{"compound": "La4BBr5", "space_group": "C2/m, No. 12", "method": "r2SCAN+rVV10", "unscreened free-carrier plasma energy ħω_p [eV]": 1.92, "smallest eigenvalue of the unscreened plasma frequency tensor [eV]": 0.87, "lowest plasmon frequency [eV]": 10.21, "fraction of incident sunlight absorbed by an opaque specimen [%]": 75, "VLT (10 nm film) [%]": 70, "spectral extent of optical hyperbolicity [eV]": 0.29}